DFT results

Ir3 V1 Y2 (R-3m, no. 166), neutral Ir-on-vanadium antisite defect, 24 atoms/cell by r²SCAN-L -> DOS near EF (about ±0.4 eV) 0.666 states/eV per atom
Ag2 Sn1 Zn2 (P4/mbm, no. 127), Li dopant on a Zn site, 1 out of 12 by HSE06 -> DOS near EF (about ±0.4 eV) 0.249 states/eV per atom
Pt1 Rh2 Ru1 (I-4m2, no. 119) by SOGGA -> DOS near EF (about ±0.4 eV) 1.256 states/eV per atom
Co2 Mo1 Ti3 (P4/mmm, no. 123) by HSE06 -> DOS near EF (about ±0.4 eV) 0.581 states/eV per atom
Au2 Ba3 In7 (C2/m, no. 12) by PBEsol -> DOS near EF (about ±0.4 eV) 0.476 states/eV per atom
Al4 Co1 Cu3 (P4/mmm, no. 123), Hg dopant on an Al site (next to 6 Al and 8 Cu), 1 out of 16 by PBEsol -> DOS near EF (about ±0.4 eV) 0.289 states/eV per atom, spin polarisation in the vicinity of the Fermi level -6.83 %, total magnetic moment per cell 1.786 Bohr magnetons, largest on-site spin moment 0.485 Bohr magnetons
C3 Si7 (Cm, no. 8), Bi dopant on a Si site (site 4 of 7), 1 out of 21 by LDA -> DOS near EF (about ±0.4 eV) 0.127 states/eV per atom
V12RuGe3 (Pmmm), neutral V-on-Ge antisite (site 1 of 2), 32-atom cell by vdW-DF-C09 -> DOS near EF (about ±0.4 eV) 0.968 states/eV per atom
Ir1 La8 Pt5 (I-4, no. 82) by HSE06 -> DOS near EF (about ±0.4 eV) 0.706 states/eV per atom
Al5 Ba5 P1 (P-6m2, no. 187) by rVV10 -> DOS near EF (about ±0.4 eV) 0.441 states/eV per atom
S5 Se3 Ta1 W3 (P1, no. 1), Br dopant on a Se site (site 3 of 3), 1 out of 6 by rVV10 -> DOS near EF (about ±0.4 eV) 0.274 states/eV per atom
Co4 Ga3 Mn1 (R-3m, no. 166) by r2SCAN (remark: doubtful: the average over energy may be far from the value at the Fermi level itself, and can even change the other way) -> DOS near EF (about ±0.4 eV) 0.630 states/eV per atom, spin polarisation in the vicinity of the Fermi level 2.16 %
As3 Ga3 In1 N1 (Pm, no. 6), neutral Ga vacancy defect (next to 4 As), 32 atoms/cell by PBEsol -> DOS near EF (about ±0.4 eV) 0.104 states/eV per atom
Ga5 Ir1 Zr1 (P4/mmm, no. 123), neutral Ir vacancy defect, 28 atoms/cell by r²SCAN+SOC -> DOS near EF (about ±0.4 eV) 0.337 states/eV per atom
Si6C5Ge (Pm), neutral C vacancy (site 3 of 5), 24-atom cell by HSE06 -> DOS near EF (about ±0.4 eV) 0.084 states/eV per atom
TiNi2Cu (P4/mmm) by PBEsol -> DOS near EF (about ±0.4 eV) 0.526 states/eV per atom